Computed values

ZrO$_{2}$ in the tetragonal P42/nmc structure with Nd replacing 6.25% of the cations, charge-balanced by vacancies on 1.56% of the O sites, polar-phase (111) in-plane lattice, ε$_{∥}$ = -2%, this phase in its lowest-energy epitaxial orientation, single quasirandom Zr$_{30}$Nd$_{2}$O$_{63}$ supercell by DFT (r2SCAN) (remark: the same calculation in r2SCAN+rVV10 missed its lab check) → relative energy with respect to the ferroelectric Pca2_1 film -8.4 meV per formula unit
amorphous ZnSnO$_{3}$ network, reaction Zn-O + NH3 → Zn-NH2 + H-O of one molecule with one Zn-O bond, for one 1.92 Å Zn–O bond chosen for a low-energy transition state, attacked Zn bonded to 4 O, leaving O bonded to 2 Zn and 1 Sn at 123° and 125° to that bond by r2SCAN on r2SCAN+rVV10 geometries (remark: not checked against measurements; a learned potential made the glass; other bonds change too; the search is unsure in glasses with a metal) → energy of the unreacted molecule adjacent to the bond vs. the isolated molecule and guest-free glass 0.49 eV
zinc-blende SiGe [#216], V$_{Ge}$-B$_{Ge}$ associate, ordered alloy, total magnetic moment 1 μB for q = 0 and 0 μB for q = -1 by HISS (remark: the same atoms are lower as another defect; the spin is unsure; a lower electronic state was found; such values missed their lab check) → vertical emission energy for recombination of a conduction band electron with the defect in charge state 0 0.34 eV, vertical absorption energy for exciting an electron from the defect at charge -1 to the conduction band 0.96 eV, vertical emission energy for recombination of a valence band hole with the defect in charge state -1 0.40 eV, vertical excitation energy from the VBM to the defect level, initial charge state 0 1.01 eV
a-InGaZnO (In:Ga:Zn = 10:1:1), In atom (bonded to 6 O; 2.81 Å from the defect) at interstitial H (charge +1; as a hydroxyl; nearest metals In at 2.8 Å, In at 2.9 Å, In at 2.9 Å, In at 3.0 Å and In at 3.0 Å) by DFT (r2SCAN) (remark: not checked against measurements; a learned potential made the glass; includes a lasting rearrangement of the glass; without the cell's charged background, about 0.2 eV higher per unit of positive charge; with the core hole its sign may differ) → In 1s BE shift (initial state only) vs. mean In BE of the defect-free film -0.02 eV, ΔE$_{B}$(In 1s, initial state) with respect to the same site in the defect-free cell 0.07 eV
a-InGaZnO (In:Ga:Zn = 1:2:1), O atom (bonded to 1 In and 2 Ga; 3.02 Å from the defect) at interstitial H (charge -1; as a hydroxyl; nearest metals Ga at 2.4 Å, Zn at 2.6 Å, In at 3.0 Å, Ga at 3.1 Å and Ga at 3.5 Å) by DFT (r2SCAN) (remark: not checked against measurements; a learned potential made the glass; it may ionize in a larger cell; metals trap two of the electrons, and in HSE06 such forms are almost never as stable as charge +1; without the cell's charged background, about 0.2 eV higher per unit of positive charge; with the core hole its sign may differ) → O 1s BE shift (initial state only) vs. mean O BE of the defect-free film -0.42 eV, ΔE$_{B}$(O 1s, initial state) with respect to the same site in the defect-free cell -0.11 eV
baddeleyite-type HfO$_{2}$, La$_{Hf}$-C$_{O}$ associate, charge +2, spin 1/2, on the O site with 3 Hf at a mean 2.08 Å, about C1 symmetry, nucleus: O with 3 Hf at 2.05 to 2.21 Å and 1 La at 2.44 Å, 2.94 Å from the atom with the most spin by hybrid DFT (HSE06) → smallest-magnitude principal value of the ¹⁷O hyperfine tensor -4.94 MHz, ¹⁷O A-tensor eigenvalue of intermediate magnitude -5.06 MHz, principal component of A(¹⁷O) with the largest absolute value -14.7 MHz, core contribution to the ¹⁷O Fermi contact term 2.32 MHz
a-Ga-Zn-O (cation ratio Ga:Zn = 1:1), O atom (neighbours Ga at 1.91 Å (which has 4 O), Zn at 1.92 Å (4 O), Zn at 1.98 Å (4 O), Zn at 2.17 Å (4 O); 3.84 Å from the defect) at an O vacancy (charge 0; the missing O was bonded to 2 Ga and 1 Zn; nearest metals Ga at 1.5 Å, Ga at 1.7 Å, Ga at 3.5 Å, Ga at 3.6 Å and Zn at 3.6 Å) by LAK ΔSCF on r2SCAN geometries (remark: not checked against measurements; a learned potential made the glass; includes a lasting rearrangement of the glass) → O 1s core-level shift (CLS) from the mean O binding energy in the pristine film -0.24 eV
baddeleyite (ZrO$_{2}$), N$_{O}$-Ga$_{Zr}$ associate, global-minimum configuration found for each charge state by hybrid DFT (HSE06) (remark: not checked against measurements) → formation energy change ΔE$_{form}$ at the VBM for defect charge +4 and a -1.5% hydrostatic change in cell volume 129 meV, formation energy change ΔE$_{form}$ at the VBM for defect charge +4 and a +1.5% hydrostatic change in cell volume -197 meV, change in defect formation energy at -2% biaxial strain in the (001) plane for charge state +4, with the Fermi level at the VBM -98 meV, change in defect formation energy at +2% biaxial strain in the (001) plane for charge state +4, with the Fermi level at the VBM -236 meV, formation energy change ΔE$_{form}$ at the VBM for defect charge +4 (uniaxial stress ∥ [100], -1% strain) -64 meV, formation energy change ΔE$_{form}$ at the VBM for defect charge +4 (uniaxial stress ∥ [100], +1% strain) 40 meV
W substituting for Si at the (101) twin boundary in MnP-type NiSi, 1.98 solute atoms per nm² by r2SCAN + Landauer transport (remark: this method missed its lab check on pure metals' clean boundaries; a lower structure may exist; may not be converged) → additional specific resistance due to the solute 0.81 fΩ m², specific resistance (resistance × area) 2.49 fΩ m², mean reflection coefficient for electrons 60.8 %, Landauer G/A 0.2447 ×10¹⁵ S/m²
sublimation 1/2 In2(dmae)2(Me)4(s) → InC6H16NO(g), molecular crystal, space group Pna21 by rev-vdW-DF2 (remark: this method missed its lab check on differences between like compounds) → ΔE$_{ZPE}$ (gas minus crystal) -3.9 kJ mol⁻¹
perovskite-type BaTiO$_{3}$ in which yttrium replaces 1 of the barium atoms and aluminum replaces 1 of the titanium atoms in 8 formula units, stress-free monoclinic Cm structure, one SQS configuration by HSE06 on r2SCAN+rVV10 geometries (remark: not checked against measurements) → computed E$_{gap}$ 3.6 eV
the reaction Al(CH3CH(CH2)CH3)(dmap)* → Al(dmap)* + CH3CH(CH2)CH3* on Al-terminated NiAl(100), dmap: 1-dimethylamino-2-propoxide by RPBE//rev-vdW-DF2 (remark: the saddle has no imaginary mode on a rigid slab) → barrier height from the adsorbed reactant to the transition state 0.70 eV
clean MgO(100), O atom (bonded to H and C, and to Mg of the surface; donating an H bond to O) of intact adsorbed iPrOH, coverage = 0.71/nm2 by HSE06 ΔSCF on r2SCAN+rVV10 geometries (remark: not checked against measurements) → oxygen 1s core-level binding-energy shift relative to O bonded to H and C in gaseous iPrOH -1.39 eV
a-In-Zn-O (cation ratio In:Zn = 1:5), Zn atom (bonded to 4 O; 3.41 Å from the defect) at an O vacancy (charge +2; the missing O was bonded to 1 In and 3 Zn; nearest metals Zn at 2.4 Å, Zn at 2.5 Å, Zn at 2.7 Å, Zn at 3.1 Å and In at 3.1 Å) by DFT (r2SCAN) (remark: such values missed their lab check; a learned potential made the glass; includes a lasting rearrangement of the glass) → ⁶⁷Zn C_Q 15.7 MHz, asymmetry parameter of the nuclear quadrupole interaction 0.79
Ru(0001)-(2×2)-O (hcp hollow, 1/4 ML), band of the rock of CH3 bonded to Al (mixed with the rock of CH3 bonded to Al and Ru; Al-C stretch of CH3 bonded to Al; the higher in wavenumber of 2 such; one mode per cell) at the reacting site after the step AlMe3 → AlMe2* + Me*, cell covering 1.0 square nanometres by r2SCAN+rVV10 (remark: such values missed their lab check in r2SCAN+rVV10; the product may have lower forms) → wave number (harmonic) 697 cm-1
amorphous form of InGaZnO$_{4}$, In atom (neighbours O at 2.08, 2.11, 2.12, 2.18 and 2.21 Å; nearest metal Ga at 3.05 Å; 4.46 Å from the defect) at an O vacancy holding one H (charge 0; as H on metal; the missing O was bonded to 1 In, 1 Ga and 1 Zn; nearest metals Ga at 1.9 Å, Zn at 1.9 Å, In at 2.5 Å, Ga at 2.6 Å and In at 2.9 Å) by DFT (r2SCAN) (remark: not checked against measurements; a learned potential made the glass; it may ionize in a larger cell; this method's Ga and In couplings were 30 to 70% too small in two measured radicals; the isotropic part lacks core polarization; this form is never the stable one in HSE06) → ¹¹⁵In hyperfine tensor average (A$_{xx}$ + A$_{yy}$ + A$_{zz}$)/3 111 MHz, smallest-magnitude principal value of the ¹¹⁵In hyperfine tensor 108 MHz, principal hyperfine parameter A$_{ii}$ of ¹¹⁵In (second largest in magnitude) 108 MHz, ¹¹⁵In A-tensor principal value (largest by absolute value) 116 MHz